First-principles data

Ba$_{3}$Pd$_{6}$In$_{5}$ (space group Pmmn, orthorhombic) / DFT-r2SCAN / mass density: 7.41 g/cm³ / energy relative to competing phases: 84 meV atom⁻¹ / E$_{coh}$ per atom: 3.67 eV per atom / DOS(E$_{F}$): 0.50 per eV per atom
ZnInAlO$_{4}$ (space group Cmcm, orthorhombic) / r²SCANh / net magnetization: 0.0 μ_B/atom
Ca$_{2}$TiWO$_{6}$ (space group P2$_{1}$/c, monoclinic) / r²SCAN+U+rVV10 / bulk modulus K: 191 GPa
La$_{5}$RhGa$_{2}$ (space group Pbam, orthorhombic) / revTPSS / mass density: 6.83 g/cm³ / DOS(E$_{F}$): 0.88 per eV per atom
Cd$_{2}$ZnTe$_{2}$Se (space group Imm2, orthorhombic) / DFT-r2SCAN / modulus of rigidity (G): 17 GPa / elastic modulus: 46 GPa
CaY$_{2}$Ge$_{4}$O$_{12}$ (space group Cmme, orthorhombic) / DFT-HSE06 / formation energy per atom: -2.5 eV per atom
ilmenite cadmium metastannate(0001) (space group R$\bar{3}$, rhombohedral) / DFT-r2SCAN / ionization energy: 6.4 eV
K$_{4}$Hf$_{5}$O$_{12}$(11$\bar{2}$2) (space group P$\bar{3}$m1, trigonal) / DFT-r2SCAN / surface energy: 1.1 J/m²
Mg8Pt4B (space group Fd-3m) / DFT-r2SCAN / mass density: 7.14 g/cm³ / energy relative to competing phases: -10 meV atom⁻¹ / E$_{coh}$ per atom: 3.98 eV per atom / DOS(E$_{F}$): 0.20 per eV per atom
ZnInON (space group Pca2$_{1}$, orthorhombic) / r²SCAN+rVV10 (remark: no self-trapped carrier was found) / self-trapping energy for holes: 0.00 eV
NaLi23Mn4Cl32 (space group C2/m) / r²SCAN+U / modulus of rigidity (G): 19 GPa / elastic modulus: 48 GPa
Co$_{2}$MnGe (space group Fm$\bar{3}$m, cubic) / DFT-r2SCAN / surface energy γ of the lowest-energy face in its most stable termination: 1.69 J/m²
Li$_{5}$Zn$_{2}$Ge$_{2}$ (space group P$\bar{3}$m1, trigonal) / DFT-r2SCAN / V/N: 14 Å3/atom
Cr$_{16}$Ta$_{15}$VO$_{88}$ (space group R3m, rhombohedral) / r²SCAN+rVV10 / mass density: 4.97 g/cm³ / energy relative to competing phases: 5 meV atom⁻¹ / E$_{coh}$ per atom: 6.03 eV per atom
URhGe (space group Pnma) / DFT-r2SCAN / mass density: 12.03 g/cm³ / energy relative to competing phases: -64 meV atom⁻¹ / E$_{coh}$ per atom: 5.67 eV per atom / DOS(E$_{F}$): 0.73 per eV per atom
LaCuGe$_{2}$ (space group Cmcm, orthorhombic), compare: elements / DFT (LDA) / V$_{LDA}$: 18.95 Å3/atom / energy of formation ΔE$_{f}$ (DFT-LDA): -0.678 eV per atom